When the cesium nickel boride CsNi2B2 (No. 63) is calculated with r2SCAN, the surface energy of the lowest termination of the easiest face is 0.26 J/m² and the work function of the lowest termination of the easiest face is 1.65 eV. When the calcium technetium oxide CaTc2O8 (No. 164) is calculated with r2SCAN, the theoretical band gap is 3.75 eV. When the cobalt tantalum oxide CoTaO4 (No. 109) is calculated with r2SCAN, the bulk modulus is 246 GPa. We ran r2SCAN on ZnTaCN (No. 156) and found that its energy of formation is -0.36 eV/atom.